Calculated properties

HSE06 ΔSCF on r2SCAN+rVV10 geometries predicts that a C atom (in C3H10N, which has no bond to the surface; bonded to 3 H and N) of reacted HNEtMe (turned into C3H10N (with H from the slab, with no bond to the surface)) on (0001) face of low quartz (α-SiO2), terminated by geminal silanols at 9.7 per nm² (adsorption density 0.70 nm⁻²) (remark: not checked against measurements; other products may be lower) has a core-level C 1s binding-energy shift (relative to C bonded to 3 H and N in gaseous HNEtMe) of 1.09 eV. PBEsol ΔSCF on r2SCAN+rVV10 geometries gives a C atom (bonded to 3 H and C) of intact adsorbed SiMe3(OEt) on bare Ru(0001) (coverage 0.99 per nm²) (remark: not checked against measurements; at best metastable, as a reacted form is lower) a core-level C 1s binding-energy shift (relative to C bonded to 3 H and C in gaseous SiMe3(OEt), after adding the adsorbate-free surface's work function) of -0.73 eV. PBEsol ΔSCF on r2SCAN+rVV10 geometries gives a C atom (in C9H17HfN2O3; bonded to 2 H, N and O) of the adsorbed product of the step O-Hf(C5H5)(NMe2)2* + O3 → O-Hf(C5H5)(NMe2)(NMeCH2-OOOH)* (earlier: HfCp(NMe2)3 binds at O-H and loses NMe2 as HNMe2) on monoclinic HfO2(-111) hydroxylated to 2.3 bridged and 2.3 terminal OH groups/nm² (adsorption density 0.76 nm⁻²) (remark: not checked against measurements; the product may have lower forms) a BE(C 1s) − BE(C 1s of C bound to 3 H and one N in gas-phase HfCp(NMe2)3) of 1.21 eV.